When Na2BaSrP2 (#115) is calculated with r2SCAN+D3(BJ), the static dielectric constant is 9.8.

When AgInC4N4 (#215) is calculated with DFT (PBEsol), the static dielectric constant is 3.1.

We ran DFT (PBEsol) on Bi2ScAlO6 (#146) and found that its static dielectric constant is 44.6.

When K2LaYO4 (P2/m) (+3.38% shear strain between [010] and [001]) is calculated with r2SCAN meta-GGA, the static dielectric constant is 16.2.

When ZnHfO3 (R3c) is calculated with DFT (PBEsol) (remark: doubtful), the static dielectric constant is 30.0.

When Mg2Cd3Se2Te3 (#44) (under 2 GPa pressure) is calculated with DFT (PBEsol) (remark: doubtful), the static dielectric constant is 9.5.

We ran r2SCAN meta-GGA on CaCdSn2O6 (Imm2) and found that its static dielectric constant is 25.7.

We ran r2SCAN meta-GGA on Rb3KBr4F4 (#38) and found that its static dielectric constant is 8.2.

When Ca2SiGeO6 (#225) is calculated with r2SCAN+D3(BJ), the static dielectric constant is 23.1.

When Mg3Nb2O8 (R-3m) (on the lattice of Mg3V2O8) is calculated with DFT (PBEsol), the static dielectric constant is 8.9.

When InAl4GaN6 (#8) is calculated with r2SCAN meta-GGA, the static dielectric constant is 9.2.

When Cs3KS2 (P-4m2) is calculated with DFT (PBEsol), the static dielectric constant is 7.5.